Computed values

H-terminated Si(100)-(2×1) (one H per dimer atom), band of the C-C stretch of CH3 bonded to C (mixed with the rock of CH3 bonded to N; rock of CH3 bonded to C; one mode per cell) at the reacting site after the step Si-H* + Hf(NEtMe)4 → Si-NEtMe* + HfH(NEtMe)3, 1.2 nm² cell by rev-vdW-DF2 (remark: the product may have lower forms) -> mean length of the bonds involved in the stretch 1.526 angstrom